DFT results

AlCl3F* → AlCl2F* + Cl* on D0₂₃-ZrAl3(110), Al-terminated by r2SCAN+rVV10//rev-vdW-DF2 (remark: the same calculation in rev-vdW-DF2 missed its lab check; no saddle, as the path falls straight to the products; the top lies below the separated reactants or products) -> energy of the proposed path's top above the adsorbed reactant -0.09 eV